Calculated properties

## WH$_{3}$(O)Cl + H$_{2}$ → WH$_{4}$(O) + HCl (gas-phase protonolysis)
ωB97X-D3(BJ) results
W-H distance (new bond in the first product): 1.78 Å
W-H Mayer bond order (new bond in the first product): 0.95
Hirshfeld charge on the W in the first product: 0.59 e
H-Cl distance (new bond in the second product): 1.28 Å
H-Cl Mayer bond order (new bond in the second product): 0.99